According to HSE06 on r2SCAN+rVV10 geometries, yttrium- and hydrogen-doped tetragonal HfO2 (space group P42/nmc) with Y on 6.25% of the cation sites and H on 3.12% of the anion sites (cell and ions relaxed to zero stress, single Hf30Y2O62H2 SQS cell) (remark: not checked against measurements) has a ΔE_HOMO relative to the polar Pca2_1 phase, aligned at the anions of 0.23 eV and a conduction-band offset relative to the polar Pca21 phase (anion-aligned) of 0.19 eV.